First-principles data

[r2SCAN+D3(BJ)] Y6Cu2Zn3Ag [I4mm]: E_f = -0.33 eV atom⁻¹
[DFT-LDA] CuGeO3 [C2/m] (remark: not the ground state): largest single-site spin moment (m_max) = 0.592 Bohr magnetons
[AM05] Au3Yb7 [P6_3mc], Zr_Yb (site 1 of 3), substitution level 1/28: DOS within ~0.4 eV of EF = 0.685 states/eV per atom
[DFT (PBEsol)] Ga6PSb5 [P3m1], Vac_Ga^{×} (site 4 of 6), supercell size: 36 atoms, reference: pure elements (remark: doubtful): formation enthalpy = 1.66 eV
[r2SCAN+D3(BJ)-ATM+SOC] YSI [Pmmn], two-dimensional crystal, 1L (remark: doubtful: it includes the strain energy of another functional's geometry): E_f = -2.22 eV atom⁻¹
[r2SCAN meta-GGA] Nb2WMo8 [C2/m]: shortest interatomic distance = 2.704 Å
[GFN1-xTB (tight binding)] Ge7Si2C3 [Cm]: DOS within ~0.4 eV of EF = 0.069 states/eV per atom
[HSE06 hybrid DFT] TaW5Mo4 [P4/mmm], (110) surface, 6.7 Å film: DOS within ~0.2 eV of EF = 0.774 states/eV per atom
[DFT (PBEsol)] InPdPtLa [R3m], (11-20)-oriented surface, 6.9 Å thick film: E_surf = 1.16 J m⁻²
[HSEsol] FeSrB [P4/nmm], (100)-oriented surface, 3.7 Å thick film (remark: doubtful): largest single-site spin moment (m_max) = 2.159 Bohr magnetons
[DFT-LDA] VMoSe4 [Pm], two-dimensional crystal, 1L: DOS within ~0.2 eV of EF = 0.663 states/eV per atom
[DFT-LDA] NbMoS2Se2 [Cm]: DOS within ~0.2 eV of EF = 0.583 states/eV per atom